Within PBEsol on HSE06 geometries, Cl on C's site next to Ti on Si's site in 4H-SiC (space group P63mc) (4H polytype, charge +1, spin 1, on the quasi-cubic site of C and the quasi-cubic site of Si, about Cs symmetry, nucleus: Si with 4 C at 1.87 to 1.90 Å, 4.8 Å from the atom with the most spin, mean of 2 alike) (remark: the ground state is unsure) is found to have a net spin on the atom (in its Voronoi cell) of 0.021 electrons.
In on Hf's site in HfO2 (space group Pca21) (charge 0, spin 1/2, about C1 symmetry, nucleus: Hf with 7 O at 2.09 to 2.24 Å, 3.54 Å from the atom with the most spin) was studied in r2SCAN on HSE06 geometries (remark: a lower, rearranged state exists; the electron may be partly the host's own), where its net spin on the atom (in its Voronoi cell) equals -0.005 electrons.